First-principles data

Eu2TeF2 (I4/mmm, no. 139); HSE06; calculated E_g: 2.2 eV